Calculated properties

Formula	Space group	Case	Functional	Remark	Result	measured
rhombohedral Ga4Al3As3Sb4	R3m, rhombohedral	-	GGA-PBEsol	-	frequency of the lowest Γ-point optical mode (negative values denote imaginary frequencies) 28.81 cm-1	-
trigonal CaMg2PAs	P3m1, trigonal	-	vdW-DF3-opt1	-	elastic stiffness coefficient c33 95.91 GPa; elastic stiffness coefficient c44 46.03 GPa; Poisson's ratio from the Hill-averaged bulk and shear moduli 0.209; polycrystalline longitudinal sound velocity 6.191 km s⁻¹; transverse sound velocity v_t of the polycrystalline aggregate 3.755 km s⁻¹; Debye characteristic temperature from elastic data 440.8 K	-
YWN3	R3c	-3% uniaxial strain along [11-20]	GGA-PBEsol	doubtful: two programs disagree under PBEsol	static dielectric constant 83	-
Ti5Ir	P4/mmm	-	r2SCAN meta-GGA	-	mean atomic volume 16 A^3/atom	-
monoclinic Sn5PbS2Se4	C2/m, monoclinic	-	GGA-PBEsol	-	crystal density 6.353 g/cm^3; mean nearest-neighbour (NN) spacing 2.920 Å; lattice constant a 7.234 Å; b-axis lattice constant 12.52 Å; c-axis lattice parameter 7.234 Å; conventional unit-cell parameter β 109.5 degrees	-
NaRuF6	R-3	-	r2SCAN meta-GGA	without LO-TO splitting	top zone-centre optical mode 660 cm-1	-
hexagonal Ta4SnC2As	P-6m2, hexagonal	-	r2SCAN meta-GGA	-	resistivity ρ at 300 K 26 μΩ cm	-
monoclinic InAlGa2AsSb3	Pm, monoclinic	-	GGA-PBEsol	-	enthalpy of formation -0.1 eV per atom	-
AlB2-type MnB2	P6/mmm	+1.5% uniaxial strain along [1-100], other dimensions held	HSE06 hybrid DFT	-	electronic density of states near the Fermi level (within about 0.4 eV) 0.088 states/eV per atom; maximum zone-centre phonon frequency ω_max of the modelled cell 915.9 cm-1; maximum local spin moment 3.648 μ_B; energy difference ΔE with respect to the unstrained lattice 2.836 meV per atom; σ (uniaxial, tension positive) 7.305 GPa	unstrained MnB2 (P6/mmm): ordered moment 2.6 μB (for Mn, 77 K)
tetragonal cadmium tin telluride CdSn3Te4	P4/mmm, tetragonal	-	WC	-	electronic density of states near the Fermi level (within about 0.2 eV) 0.205 states/eV per atom	-
rhombohedral intermetallic Ti2CuAl3	R-3m, rhombohedral	(11-20) biaxial strain, ε = +2.25%	MACE-MPA-0 (machine-learned potential)	-	mean atomic volume 16 A^3/atom	-
monoclinic gold cobalt nickel oxide Au3CoNi2O6	C2/m, monoclinic	-	HISS	not the ground state	electronic density of states near the Fermi level (within about 0.4 eV) 0.157 states/eV per atom; degree of spin polarisation around E_F 48.16 %; maximum local spin moment 1.725 μ_B	-
trigonal GeSi6C	P3m1, trigonal	(0001) biaxial strain, ε = +1.5%	GFN1-xTB (tight binding)	without LO-TO splitting	top zone-centre optical mode 514 cm-1	-
rhombohedral ordered Mg0.8Zn0.2Se	R3m, rhombohedral	under 6 GPa pressure	GGA-PBEsol	-	mean atomic volume 23 A^3/atom	-
tetragonal intermetallic Ca2YMg3	P4/mmm, tetragonal	-	PET-MAD-S 1.6 (machine-learned potential)	-	K_0 29 GPa	-
cubic antiperovskite Sr3SnO	-	-	DFT-LDA	-	mean atomic volume 25 A^3/atom	-